| Compound | Symmetry | System | Theory | Remark | Result |
|---|---|---|---|---|---|
| 6H-BaFeO3 | P63/mmc | Co atom occupying a Fe lattice site (CoFe) (site 2 of 2), 1 in every 6 substituted | PBEsol | - | average DOS within approximately ±0.4 eV of the Fermi level 0.298 states/eV per atom; spin polarization P close to the Fermi level -35.57 %; net spin magnetization integrated over the cell 18.9 Bohr magnetons; largest local magnetic moment (spin contribution) 3.449 Bohr magnetons |
| Pd8In2Bi | Cmmm | Sn atom occupying an In lattice site (SnIn), 1 in every 6 substituted | r2SCAN+SOC | - | average DOS within approximately ±0.4 eV of the Fermi level 0.364 states/eV per atom |
| Ti6PdSn | Pm-3 | - | HSE06 | doubtful: the k-mesh, or the interpolation on it, may be too coarse | average DOS within approximately ±0.4 eV of the Fermi level 0.616 states/eV per atom |
| NbWS2Te2 | - | neutral S-on-Te antisite (next to 2 Nb and 1 W) in a sheet, 36-atom cell | r2SCAN | - | average DOS within approximately ±0.4 eV of the Fermi level 0.475 states/eV per atom |
| Nb5Se4 | I4/m | - | r2SCAN | - | average DOS within approximately ±0.4 eV of the Fermi level 0.528 states/eV per atom |
| Sn4GeSi7 | P1 | Al atom occupying a Sn lattice site (AlSn) (site 2 of 4), 1 in every 12 substituted | HSE06 | - | average DOS within approximately ±0.4 eV of the Fermi level 0.045 states/eV per atom |
| Y5Zr3N8 | R-3m | Hf atom occupying a Zr lattice site (HfZr), 1 in every 6 substituted | r2SCAN | - | average DOS within approximately ±0.4 eV of the Fermi level 0.204 states/eV per atom |
| CaCuO2 | P4/mmm | Pt substituting for Ca, 1 in 8 | OFR2 | - | average DOS within approximately ±0.4 eV of the Fermi level 0.301 states/eV per atom |
| MnCo6P4 | P-6m2 | Ni atom occupying a Co lattice site (NiCo) (11-fold site), doped with 5.56% nickel | PBEsol | - | average DOS within approximately ±0.4 eV of the Fermi level 0.597 states/eV per atom; spin polarization P close to the Fermi level -29.26 %; net spin magnetization integrated over the cell 12.55 Bohr magnetons; largest local magnetic moment (spin contribution) 3.515 Bohr magnetons |
| Au4In3Sb | I4/mmm | Ag atom occupying an In lattice site (AgIn) (site 1 of 2), 1 in every 12 substituted | r2SCAN | doubtful | average DOS within approximately ±0.4 eV of the Fermi level 0.315 states/eV per atom |
| PdTe2 | P-3m1 | Al substituting for Pd, 1 in 9 | r2SCAN | - | average DOS within approximately ±0.4 eV of the Fermi level 0.436 states/eV per atom |
| In2BiTe | R-3m | neutral Bi-on-In antisite, 28-atom cell | PBEsol | doubtful | average DOS within approximately ±0.4 eV of the Fermi level 0.408 states/eV per atom |
| La2PdCu3Al4 | P-4m2 | - | mBEEF | - | average DOS within approximately ±0.4 eV of the Fermi level 0.640 states/eV per atom |
| LaAg5 | F-43m | neutral B interstitial (B_i), calculated in a cell of 24 atoms | LDA | - | average DOS within approximately ±0.4 eV of the Fermi level 0.473 states/eV per atom |
| YNi6Ge6 | P-31m | neutral Ge vacancy (site 1 of 3), 39-atom cell | BEEF-vdW | - | average DOS within approximately ±0.4 eV of the Fermi level 0.580 states/eV per atom |
| La2O | P4/mmm | - | PBEsol | - | average DOS within approximately ±0.4 eV of the Fermi level 0.889 states/eV per atom |
| LaNiSb | P63/mmc | Bi atom occupying a Sb lattice site (BiSb), 1 in every 8 substituted | LDA | - | average DOS within approximately ±0.4 eV of the Fermi level 0.615 states/eV per atom |
| Ti3AuN | Pm-3m | neutral N vacancy defect (VN), calculated in a cell of 35 atoms | r2SCAN | - | average DOS within approximately ±0.4 eV of the Fermi level 0.708 states/eV per atom; spin polarization P close to the Fermi level 27.47 %; net spin magnetization integrated over the cell 8.241 Bohr magnetons; largest local magnetic moment (spin contribution) 0.683 Bohr magnetons |
| Mg2Zn3Ga4 | Fmmm | - | PBEsol | - | average DOS within approximately ±0.4 eV of the Fermi level 0.348 states/eV per atom |
| TaIrCo | P63/mmc | Nb atom occupying a Ta lattice site (NbTa), doped with 25% niobium | GAM | - | average DOS within approximately ±0.4 eV of the Fermi level 0.728 states/eV per atom |
| CaPd4Al6 | P-6m2 | neutral Al vacancy defect (VAl) (11-fold site), calculated in a cell of 33 atoms | HSE06 | - | average DOS within approximately ±0.4 eV of the Fermi level 0.315 states/eV per atom |
| Pd2In3 | P-3m1 | Sn atom occupying a Pd lattice site (SnPd), doped with 8.33% tin | r2SCAN | - | average DOS within approximately ±0.4 eV of the Fermi level 0.239 states/eV per atom |
| La2Ir2Pt2P3 | I-4m2 | - | r2SCAN | - | average DOS within approximately ±0.4 eV of the Fermi level 0.357 states/eV per atom |
| Sc3RhPt3 | R-3 | - | HSE12s | - | average DOS within approximately ±0.4 eV of the Fermi level 0.379 states/eV per atom |